Calculations on the breaking of the Al-N bond in a cluster model of AlN, AlCl2(H2O)-NHAl(OH)2(H2O), by HF with H3O⁺ participation in the aqueous phase (with 3 extra waters treated explicitly, 1 mol L⁻¹ preassembled etchant, metal first coordinates the incoming group) with ωB97M-V/SMD//B3LYP-D4 (remark: this method missed its lab check; includes the metal's uptake of water; the metal may hold too few waters; forms with a further bridge, which can be much lower, were left out) yield a Gibbs energy of the reactant complex relative to the separated reactants (25 °C) of -63.2 kJ/mol, a Gibbs energy of the first transition state relative to the separated reactants (Al-F forms, 25 °C) of -47.2 kJ/mol, a Gibbs energy of the intermediate relative to the separated reactants (with the bond whole and a new group other than water on the metal, 25 °C) of -94.4 kJ/mol, a Gibbs energy of the second transition state relative to the separated reactants (Al-N breaks, 25 °C) of -35.1 kJ/mol and a Gibbs energy of the product complex relative to the separated reactants (25 °C) of -141.5 kJ/mol.
With LC-ωPBE-D3(BJ)/SMD//B3LYP-D4, we obtain for the aqueous cleavage of the Si-Si bond of SiF3-Si(OH)3 (a cluster model of silicon) by HF2⁻ (3 further explicit waters, etchant at 1 mol/L, associative path) (remark: this method missed its lab check) a Gibbs energy of the reactant complex relative to the separated reactants (25 °C) of 4.8 kJ/mol, a Gibbs energy of the first intermediate relative to the separated reactants (adduct, 25 °C) of -17.5 kJ/mol, a Gibbs energy of the second transition state relative to the separated reactants (Si-F forms and H transfer, 25 °C) of 3.5 kJ/mol, a Gibbs energy of the second intermediate relative to the separated reactants (adduct, 25 °C) of -5.9 kJ/mol, a Gibbs energy of the third transition state relative to the separated reactants (Si-Si breaks, 25 °C) of 63.6 kJ/mol and a Gibbs energy of the third intermediate relative to the separated reactants (with the bond broken and a new group on the center, 25 °C) of 55.6 kJ/mol.